Computed values

Co at the Σ7 (321)[-111] symmetric tilt grain boundary in fcc Rh, 1.23 solute atoms per nm² by RPBE (remark: the same calculation in r2SCAN missed its lab check) => strongest-binding-site segregation energy, relative to the most stable site in bulk Rh (negative if bound) -0.23 eV